First-principles data

amorphous InGaZnO4 with 6.9 OH per nm², surface O atom (bonded to W of the adsorbate; accepting an H bond from O; 1.2 Å below the adsorbate-free surface's top heavy atom) beside the adsorbed product of the step O-H* + O-W(NtBu)2(NMe2)* → (O)2W(NtBu)2* + HNMe2 (earlier: W(NtBu)2(NMe2)2 binds at O-H and loses NMe2 as HNMe2), coverage 0.86 per nm² by r²SCAN+rVV10 (remark: one small patch, and a learned potential made the glass; the surface is metastable, as it has a lower form; the product may have lower forms) -> bond length O-W (to the adsorbate) 1.76 Å, hydrogen-bond length from H to its acceptor (accepted from O) 1.96 Å